Relaxed structures from a DFT study of S on P's site at the Ga core of the 30° Shockley partial in GaP (F-43m)

They can include metastable forms and reference structures, such as a clean host or a free molecule. Learned potentials proposed many of the starting structures, and made any amorphous part.

The defect in the perfect supercell (Ga288P287S, charge +1), relaxed in r2SCAN:
576
Lattice="20.0321 -18.8864 0 20.0321 18.8864 0 0 0 15.4207" pbc="T T T"
P 20.033 -16.525 0
Ga 22.261 -15.739 0
P 15.581 -13.377 0
P 22.259 -13.378 0
Ga 17.808 -12.59 0
Ga 24.485 -12.593 0
P 11.129 -10.23 0
P 17.807 -10.23 0
P 24.483 -10.231 0
Ga 13.355 -9.443 0
Ga 20.032 -9.444 0
Ga 26.708 -9.447 0.002
P 13.355 -7.083 0
P 20.032 -7.083 0
P 26.706 -7.084 0
Ga 8.904 -6.296 0
Ga 15.581 -6.296 0
Ga 22.256 -6.296 0
Ga 28.928 -6.306 0.013
P 8.904 -3.935 0
P 15.581 -3.935 0
P 22.257 -3.935 0
P 35.608 -3.942 0.01
Ga 4.454 -3.148 0
Ga 11.13 -3.149 0
Ga 17.806 -3.148 0
Ga 24.479 -3.145 0.001
P 4.453 -0.787 0
P 11.129 -0.788 0
P 17.806 -0.787 0
P 24.48 -0.786 0
P 37.839 -0.785 0.001
Ga 0.006 0.002 0
Ga 6.679 -0.001 0
Ga 13.355 -0.002 0
Ga 20.03 0 0
Ga 26.701 0.006 0.003
Ga 33.394 0.011 0.013
P 6.678 2.36 0
P 13.355 2.36 0
P 20.031 2.361 0
P 26.707 2.364 0
P 33.388 2.365 0
Ga 8.904 3.145 0
Ga 15.58 3.146 0
Ga 22.255 3.149 0
Ga 28.931 3.151 0.001
Ga 35.616 3.151 0.002
P 8.903 5.508 0
P 15.58 5.509 0
P 22.257 5.509 0
P 28.935 5.509 0
Ga 11.129 6.29 0
Ga 17.807 6.292 0
Ga 24.482 6.297 0
Ga 31.161 6.297 0
P 11.128 8.656 0.001
P 17.808 8.655 0.001
P 24.483 8.656 0
Ga 20.035 9.441 0
Ga 26.71 9.443 0
P 13.361 11.812 0.01
P 20.034 11.803 0.001
P 26.71 11.803 0
Ga 22.262 12.591 0
P 22.258 14.952 0
Ga 31.118 -3.116 0.074
Ga 18.923 -15.736 1.928
P 18.921 -13.377 1.928
P 25.596 -13.379 1.928
Ga 14.469 -12.589 1.928
Ga 21.147 -12.591 1.928
P 14.468 -10.23 1.927
P 21.146 -10.23 1.928
P 27.82 -10.232 1.929
Ga 10.016 -9.443 1.928
Ga 16.694 -9.443 1.928
Ga 23.371 -9.444 1.928
P 10.016 -7.083 1.928
P 16.694 -7.083 1.928
P 23.37 -7.083 1.927
P 30.044 -7.087 1.933
Ga 12.242 -6.296 1.928
Ga 18.919 -6.296 1.928
Ga 25.593 -6.296 1.93
Ga 32.264 -6.305 1.939
P 5.565 -3.935 1.928
P 12.242 -3.935 1.928
P 18.919 -3.935 1.928
P 25.598 -3.935 1.925
P 32.285 -3.942 1.93
Ga 7.792 -3.148 1.928
Ga 14.468 -3.149 1.928
Ga 21.143 -3.147 1.928
Ga 27.818 -3.143 1.934
Ga 34.506 -3.135 1.939
P 1.114 -0.787 1.928
P 7.791 -0.788 1.928
P 14.468 -0.788 1.928
P 21.144 -0.787 1.928
P 27.821 -0.786 1.926
P 34.504 -0.781 1.933
Ga 3.342 0 1.927
Ga 10.017 -0.002 1.928
Ga 16.693 -0.001 1.928
Ga 23.367 0.002 1.929
Ga 30.042 0.003 1.935
Ga 36.733 0.007 1.931
P 3.34 2.361 1.928
P 10.016 2.36 1.928
P 16.693 2.361 1.928
P 23.369 2.362 1.928
P 30.05 2.36 1.925
P 36.728 2.364 1.929
Ga 5.566 3.146 1.928
Ga 12.242 3.145 1.927
Ga 18.918 3.147 1.928
Ga 25.593 3.151 1.929
Ga 32.274 3.152 1.93
P 12.242 5.508 1.928
P 18.919 5.508 1.928
P 25.596 5.51 1.928
P 32.274 5.51 1.927
Ga 7.79 6.291 1.928
Ga 14.466 6.294 1.926
Ga 21.144 6.295 1.928
Ga 27.821 6.296 1.928
P 14.467 8.66 1.927
P 21.145 8.656 1.928
P 27.822 8.656 1.928
Ga 10.013 9.435 1.931
Ga 16.695 9.44 1.927
Ga 23.371 9.443 1.928
P 16.695 11.803 1.93
P 23.371 11.804 1.928
Ga 18.924 12.59 1.927
Ga 25.598 12.591 1.928
P 18.916 14.951 1.927
Ga 21.147 15.74 1.926
P 20.034 -16.525 3.855
Ga 22.261 -15.738 3.855
P 15.582 -13.376 3.855
P 22.259 -13.378 3.855
Ga 17.808 -12.589 3.855
Ga 24.484 -12.592 3.855
P 11.129 -10.23 3.855
P 17.807 -10.23 3.855
P 24.483 -10.231 3.855
Ga 13.355 -9.443 3.855
Ga 20.033 -9.443 3.855
Ga 26.707 -9.446 3.856
P 13.355 -7.083 3.855
P 20.032 -7.082 3.855
P 26.707 -7.084 3.856
Ga 8.904 -6.296 3.855
Ga 15.581 -6.296 3.855
Ga 22.256 -6.295 3.855
Ga 28.929 -6.298 3.86
P 8.903 -3.935 3.855
P 15.581 -3.935 3.855
P 22.259 -3.935 3.854
P 28.934 -3.936 3.856
P 35.614 -3.935 3.858
Ga 4.452 -3.148 3.855
Ga 11.129 -3.149 3.855
Ga 17.806 -3.148 3.856
Ga 24.483 -3.146 3.855
Ga 31.153 -3.142 3.861
P 4.452 -0.787 3.855
P 11.129 -0.788 3.855
P 17.806 -0.787 3.856
P 24.483 -0.786 3.855
P 31.163 -0.785 3.856
P 37.841 -0.785 3.856
Ga 0.005 0.003 3.856
Ga 6.679 -0.001 3.855
Ga 13.355 -0.002 3.855
Ga 20.03 0 3.856
Ga 26.705 0.003 3.857
Ga 33.387 0.008 3.86
P 6.678 2.36 3.855
P 13.354 2.36 3.855
P 20.031 2.361 3.856
P 26.709 2.362 3.855
P 33.388 2.364 3.856
Ga 8.904 3.145 3.855
Ga 15.579 3.147 3.855
Ga 22.256 3.149 3.856
Ga 28.933 3.148 3.855
Ga 35.615 3.152 3.856
P 8.903 5.507 3.855
P 15.579 5.51 3.854
P 22.257 5.509 3.855
P 28.936 5.507 3.854
Ga 11.128 6.291 3.856
Ga 17.805 6.294 3.855
Ga 24.482 6.296 3.856
Ga 31.161 6.297 3.855
P 11.128 8.654 3.856
P 17.806 8.657 3.855
P 24.483 8.657 3.855
Ga 13.353 9.439 3.856
Ga 20.033 9.443 3.855
Ga 26.71 9.443 3.856
P 13.356 11.803 3.858
P 20.032 11.804 3.855
P 26.71 11.803 3.855
Ga 15.582 12.591 3.856
Ga 22.26 12.591 3.855
P 22.256 14.952 3.854
Ga 17.81 15.742 3.856
Ga 18.922 -15.736 5.783
P 18.921 -13.377 5.783
P 25.597 -13.379 5.783
Ga 14.469 -12.589 5.783
Ga 21.147 -12.591 5.783
P 14.469 -10.23 5.783
P 21.145 -10.23 5.783
P 27.821 -10.232 5.783
Ga 10.016 -9.443 5.783
Ga 16.694 -9.443 5.783
Ga 23.37 -9.444 5.783
P 10.017 -7.083 5.783
P 16.694 -7.083 5.783
P 23.37 -7.083 5.783
P 30.047 -7.085 5.783
Ga 12.243 -6.296 5.783
Ga 18.919 -6.295 5.783
Ga 25.592 -6.296 5.783
Ga 32.27 -6.297 5.783
P 5.563 -3.935 5.783
P 12.242 -3.936 5.783
P 18.921 -3.935 5.783
P 25.596 -3.935 5.783
P 32.276 -3.936 5.783
Ga 7.79 -3.149 5.783
Ga 14.468 -3.149 5.783
Ga 21.146 -3.147 5.783
Ga 27.817 -3.144 5.783
Ga 34.501 -3.143 5.783
P 1.115 -0.786 5.783
P 7.791 -0.788 5.783
P 14.468 -0.787 5.783
P 21.145 -0.787 5.783
P 27.821 -0.786 5.783
P 34.502 -0.784 5.783
Ga 3.342 0 5.783
Ga 10.017 -0.002 5.783
Ga 16.692 0 5.783
Ga 23.368 0.001 5.783
Ga 30.043 0.004 5.783
Ga 36.729 0.005 5.783
P 3.34 2.361 5.783
P 10.016 2.359 5.783
P 16.692 2.362 5.783
P 23.37 2.361 5.783
P 30.049 2.362 5.783
P 36.727 2.363 5.783
Ga 5.566 3.146 5.783
Ga 12.242 3.145 5.783
Ga 18.917 3.148 5.783
Ga 25.594 3.149 5.783
Ga 32.274 3.152 5.783
P 12.242 5.507 5.783
P 18.918 5.509 5.783
P 25.596 5.509 5.783
P 32.275 5.51 5.783
Ga 7.79 6.292 5.783
Ga 14.466 6.293 5.783
Ga 21.144 6.296 5.783
Ga 27.822 6.295 5.783
P 14.467 8.656 5.783
P 21.144 8.657 5.783
P 27.823 8.655 5.783
Ga 10.013 9.439 5.783
Ga 16.694 9.442 5.783
Ga 23.371 9.444 5.783
P 16.694 11.804 5.783
P 23.37 11.804 5.783
Ga 18.921 12.591 5.783
Ga 25.598 12.591 5.783
P 18.92 14.952 5.783
Ga 21.148 15.74 5.783
P 20.034 -16.525 7.71
Ga 22.261 -15.738 7.71
P 15.582 -13.376 7.71
P 22.259 -13.378 7.71
Ga 17.808 -12.589 7.71
Ga 24.484 -12.592 7.71
P 11.129 -10.23 7.71
P 17.807 -10.23 7.71
P 24.483 -10.231 7.71
Ga 13.355 -9.443 7.71
Ga 20.033 -9.443 7.71
Ga 26.707 -9.446 7.709
P 13.355 -7.083 7.71
P 20.032 -7.082 7.711
P 26.707 -7.084 7.71
Ga 8.904 -6.296 7.71
Ga 15.581 -6.296 7.71
Ga 22.257 -6.295 7.71
Ga 28.928 -6.298 7.705
P 8.903 -3.935 7.71
P 15.581 -3.935 7.71
P 22.259 -3.935 7.711
P 28.934 -3.936 7.71
P 35.614 -3.935 7.708
Ga 4.452 -3.148 7.711
Ga 11.129 -3.149 7.71
Ga 17.806 -3.148 7.71
Ga 24.483 -3.146 7.71
Ga 31.153 -3.142 7.704
P 4.452 -0.787 7.71
P 11.129 -0.788 7.71
P 17.806 -0.787 7.71
P 24.483 -0.786 7.711
P 31.163 -0.785 7.71
P 37.841 -0.785 7.709
Ga 0.005 0.003 7.71
Ga 6.679 -0.001 7.71
Ga 13.355 -0.002 7.71
Ga 20.03 0 7.71
Ga 26.705 0.003 7.709
Ga 33.387 0.008 7.705
P 6.678 2.36 7.71
P 13.354 2.36 7.71
P 20.031 2.361 7.71
P 26.709 2.362 7.711
P 33.388 2.364 7.71
Ga 8.904 3.145 7.71
Ga 15.579 3.147 7.711
Ga 22.256 3.149 7.71
Ga 28.933 3.148 7.71
Ga 35.615 3.152 7.709
P 8.903 5.507 7.71
P 15.579 5.51 7.711
P 22.257 5.509 7.71
P 28.936 5.507 7.711
Ga 11.128 6.291 7.71
Ga 17.806 6.294 7.71
Ga 24.482 6.296 7.71
Ga 31.161 6.297 7.71
P 11.128 8.654 7.709
P 17.806 8.656 7.71
P 24.483 8.656 7.71
Ga 13.353 9.439 7.709
Ga 20.033 9.443 7.71
Ga 26.71 9.443 7.71
P 13.356 11.803 7.708
P 20.032 11.804 7.71
P 26.71 11.803 7.71
Ga 15.582 12.591 7.709
Ga 22.26 12.591 7.71
P 22.256 14.952 7.711
Ga 17.81 15.742 7.709
Ga 18.923 -15.736 9.637
P 18.921 -13.377 9.638
P 25.596 -13.379 9.638
Ga 14.469 -12.589 9.638
Ga 21.147 -12.591 9.638
P 14.468 -10.23 9.638
P 21.146 -10.23 9.638
P 27.82 -10.232 9.637
Ga 10.016 -9.443 9.638
Ga 16.694 -9.443 9.638
Ga 23.371 -9.444 9.638
P 10.017 -7.083 9.638
P 16.694 -7.083 9.638
P 23.37 -7.083 9.638
P 30.044 -7.087 9.633
Ga 12.242 -6.296 9.638
Ga 18.919 -6.296 9.638
Ga 25.593 -6.296 9.636
Ga 32.264 -6.305 9.626
P 5.565 -3.935 9.638
P 12.242 -3.935 9.638
P 18.919 -3.935 9.638
P 25.598 -3.935 9.64
P 32.285 -3.942 9.635
Ga 7.792 -3.148 9.638
Ga 14.468 -3.149 9.638
Ga 21.143 -3.147 9.638
Ga 27.818 -3.143 9.631
Ga 34.506 -3.135 9.626
P 1.114 -0.787 9.638
P 7.791 -0.788 9.638
P 14.468 -0.788 9.638
P 21.144 -0.787 9.638
P 27.82 -0.785 9.639
P 34.504 -0.781 9.633
Ga 3.341 0 9.638
Ga 10.017 -0.002 9.638
Ga 16.693 -0.001 9.638
Ga 23.367 0.002 9.637
Ga 30.042 0.003 9.631
Ga 36.733 0.007 9.634
P 3.34 2.361 9.638
P 10.016 2.36 9.638
P 16.693 2.361 9.638
P 23.369 2.362 9.638
P 30.05 2.36 9.64
P 36.728 2.364 9.637
Ga 5.566 3.146 9.638
Ga 12.242 3.145 9.638
Ga 18.918 3.147 9.638
Ga 25.593 3.151 9.637
Ga 32.274 3.152 9.636
P 12.241 5.508 9.638
P 18.919 5.508 9.637
P 25.596 5.51 9.638
P 32.274 5.51 9.638
Ga 7.79 6.291 9.637
Ga 14.466 6.294 9.639
Ga 21.145 6.295 9.638
Ga 27.821 6.296 9.637
P 14.467 8.66 9.638
P 21.145 8.656 9.637
P 27.822 8.656 9.638
Ga 10.013 9.435 9.635
Ga 16.695 9.44 9.638
Ga 23.371 9.443 9.638
P 16.695 11.803 9.635
P 23.372 11.804 9.637
Ga 18.924 12.59 9.638
Ga 25.598 12.591 9.638
P 18.916 14.951 9.638
Ga 21.147 15.74 9.639
Ga 31.117 -3.116 11.491
P 20.033 -16.525 11.565
Ga 22.261 -15.739 11.566
P 15.581 -13.377 11.566
P 22.259 -13.378 11.566
Ga 17.808 -12.59 11.565
Ga 24.485 -12.592 11.566
P 11.129 -10.23 11.566
P 17.807 -10.23 11.566
P 24.483 -10.231 11.566
Ga 13.355 -9.443 11.566
Ga 20.032 -9.444 11.566
Ga 26.708 -9.447 11.564
P 13.355 -7.083 11.566
P 20.032 -7.083 11.566
P 26.706 -7.084 11.565
Ga 8.904 -6.296 11.566
Ga 15.581 -6.296 11.566
Ga 22.256 -6.296 11.566
Ga 28.928 -6.306 11.553
P 8.904 -3.935 11.566
P 15.581 -3.935 11.566
P 22.257 -3.935 11.566
P 28.928 -3.942 11.575
P 35.608 -3.942 11.555
Ga 4.454 -3.148 11.566
Ga 11.13 -3.149 11.566
Ga 17.806 -3.148 11.566
Ga 24.479 -3.145 11.565
P 4.453 -0.787 11.566
P 11.129 -0.788 11.566
P 17.806 -0.787 11.566
P 24.48 -0.786 11.565
P 31.166 -0.777 11.575
P 37.839 -0.785 11.564
Ga 0.006 0.002 11.566
Ga 6.679 -0.001 11.566
Ga 13.355 -0.002 11.566
Ga 20.03 0 11.565
Ga 26.701 0.006 11.563
Ga 33.394 0.011 11.553
P 6.678 2.36 11.566
P 13.355 2.36 11.566
P 20.031 2.361 11.565
P 26.707 2.364 11.565
P 33.388 2.365 11.565
Ga 8.904 3.145 11.566
Ga 15.58 3.146 11.566
Ga 22.255 3.149 11.565
Ga 28.931 3.151 11.565
Ga 35.616 3.151 11.564
P 8.903 5.508 11.565
P 15.58 5.509 11.566
P 22.257 5.509 11.565
P 28.935 5.509 11.565
Ga 11.129 6.29 11.566
Ga 17.807 6.292 11.565
Ga 24.482 6.297 11.565
Ga 31.161 6.297 11.565
P 11.128 8.656 11.564
P 17.808 8.655 11.565
P 24.483 8.656 11.565
Ga 13.353 9.434 11.568
Ga 20.035 9.441 11.565
Ga 26.71 9.443 11.565
P 13.361 11.812 11.554
P 20.034 11.803 11.565
P 26.71 11.803 11.565
Ga 15.595 12.581 11.567
Ga 22.262 12.591 11.565
P 22.258 14.952 11.566
Ga 17.815 15.744 11.568
Ga 18.922 -15.739 13.493
P 18.919 -13.379 13.493
P 25.598 -13.377 13.493
Ga 14.469 -12.589 13.493
Ga 21.146 -12.592 13.493
P 14.468 -10.23 13.493
P 21.145 -10.231 13.493
P 27.823 -10.227 13.493
Ga 10.016 -9.443 13.493
Ga 16.694 -9.443 13.493
Ga 23.37 -9.445 13.493
P 10.016 -7.083 13.493
P 16.694 -7.083 13.493
P 23.37 -7.083 13.493
P 30.036 -7.075 13.493
Ga 32.273 -6.386 13.493
Ga 12.242 -6.296 13.493
Ga 18.919 -6.296 13.493
Ga 25.593 -6.296 13.493
P 5.565 -3.935 13.493
P 12.242 -3.935 13.493
P 18.919 -3.935 13.493
P 25.593 -3.935 13.493
S 32.274 -3.933 13.493
Ga 7.792 -3.149 13.493
Ga 14.468 -3.149 13.493
Ga 21.143 -3.147 13.493
Ga 27.807 -3.136 13.493
Ga 34.585 -3.116 13.492
P 1.115 -0.786 13.493
P 7.791 -0.788 13.493
P 14.468 -0.788 13.493
P 21.143 -0.787 13.493
P 27.815 -0.782 13.493
P 34.489 -0.777 13.493
Ga 3.343 0.001 13.493
Ga 10.017 -0.002 13.493
Ga 16.693 -0.001 13.493
Ga 23.366 0.002 13.493
Ga 30.032 0.011 13.493
Ga 36.736 0.002 13.493
P 3.341 2.361 13.493
P 10.016 2.36 13.493
P 16.693 2.361 13.493
P 23.369 2.362 13.493
P 30.047 2.365 13.493
P 36.724 2.36 13.493
Ga 5.567 3.147 13.493
Ga 12.242 3.144 13.493
Ga 18.918 3.147 13.493
Ga 25.592 3.151 13.493
Ga 32.274 3.152 13.493
P 12.242 5.508 13.493
P 18.919 5.508 13.493
P 25.596 5.51 13.493
P 32.274 5.51 13.493
Ga 7.792 6.294 13.493
Ga 14.467 6.291 13.493
Ga 21.145 6.295 13.493
Ga 27.821 6.296 13.493
P 14.469 8.657 13.493
P 21.145 8.656 13.493
P 27.822 8.656 13.493
Ga 10.017 9.434 13.493
Ga 16.698 9.436 13.493
Ga 23.372 9.443 13.493
P 16.7 11.8 13.493
P 23.372 11.804 13.493
Ga 18.929 12.589 13.493
Ga 25.599 12.591 13.493
P 18.92 14.951 13.493
Ga 21.151 15.741 13.493
P 28.928 -3.943 15.411
P 31.166 -0.777 15.411
Ga 13.353 9.434 15.419
Ga 15.595 12.581 15.419
Ga 17.815 15.744 15.419
